First-principles data

* iridarsenite (As2Ir), (001) face, 8.5 Å thick film: SevenNet-0 (machine-learned potential) specific surface energy 0.93 J m-2
* TiSiO4 (Cmmm), (010) surface, 6.2 Å film: MACE-MPA-0 (machine-learned potential) specific surface energy 0.57 J m-2
* wurtzite CdS (P63mc), (11-20) surface, 10.5 Å film: GGA-PBE specific surface energy 0.32 J m-2
* AlO3Sc (R3c, no. 161), (11-20) face, 5.1 Å thick film: GGA-PBE specific surface energy 1.32 J m-2
* C2MoV (R-3m, no. 166), (10-10) face, 5.2 Å thick film: vdW-DF-cx (remark: doubtful: it includes the strain energy of another functional's geometry) specific surface energy 3.32 J m-2
* InGaO3 (R3c), (11-20) surface, 5.3 Å film: GGA-PBEsol specific surface energy 1.22 J m-2
* F6Rb2Si (Fm-3m, no. 225), (110) face, 6.1 Å thick film: SevenNet-l3i5 (machine-learned potential) specific surface energy 0.17 J m-2
* CsI3 (Pnma), (001) surface, 15.7 Å film: r²SCAN specific surface energy 0.09 J m-2
* antifluorite Rb2S (Fm-3m, no. 225), (111) face, 9.0 Å thick film: PBE+D4 (remark: doubtful: it includes the strain energy of another functional's geometry) specific surface energy 0.16 J m-2
* CGe2Si (R3m, no. 160), (11-20) face, 3.5 Å thick film: PET-OMAD-S (machine-learned potential) specific surface energy 0.83 J m-2
* monoclinic AlNbO4, (001) face, 6.2 Å thick film: GGA-PBE (remark: doubtful: it includes the strain energy of another functional's geometry) specific surface energy 0.62 J m-2
* CuPt-type In0.5Ga0.5P, (11-20) face, 8.0 Å thick film: rSCAN (remark: doubtful: it includes the strain energy of another functional's geometry) specific surface energy 0.71 J m-2
* AgHf2 (I4/mmm, no. 139), (001) face, 17.7 Å thick film: GGA-PBE (remark: doubtful: it includes the strain energy of another functional's geometry) specific surface energy 2.76 J m-2
* Al2Ga3N6Sc (P31m, no. 157), (10-10) face, 9.7 Å thick film: GGA-PBEsol specific surface energy 2.08 J m-2
* AlFe (Pm-3m), (110) surface, 6.0 Å film: PET-OMat-S (machine-learned potential) specific surface energy 1.96 J m-2
* AuC4IrRb4 (P-3m1, no. 164), (11-20) face, 8.3 Å thick film: PET-MAD-S 1.6 (machine-learned potential) specific surface energy 0.37 J m-2